Calculated properties

When the second transition state in the aqueous cleavage of the Si-B bond of SiH2(OH)-BH3⁻ (a cluster model of boron-doped silicon) by OH⁻ with N(CH3)4⁺ (3 further explicit waters, etchant at 1 mol/L, its parts already together, direct path with no adduct; at this point: Si-O forms, Si-B breaks and 2 H transfers) is calculated with ωB97M-V/SMD//B3LYP-D4, the Wiberg bond index of the Si–B bond to the leaving group is 0.17, the net atomic charge of the silicon centre from intrinsic atomic orbitals is 1.25 e, the intrinsic atomic orbital (IAO) charge of the departing boron is -0.37 e and the forming-bond Si–O Wiberg index is 0.15.
When the transition state in the aqueous oxidation of the Si-B bond of SiH2(OH)-BH3⁻ (a cluster model of boron-doped silicon) by peracetic acid with HF (3 further explicit waters, etchant at 1 mol/L, its parts already together, one-step oxidation; at this point: Si-O forms, B-O forms, Si-B breaks and O-O breaks) is calculated with ωB97M-V/SMD//B3LYP-D4, the Wiberg bond index of the Si–B bond to the leaving group is 0.89, the net atomic charge of the silicon centre from intrinsic atomic orbitals is 0.97 e, the intrinsic atomic orbital (IAO) charge of the departing boron is -0.71 e and the forming-bond Si–O Wiberg index is 0.16.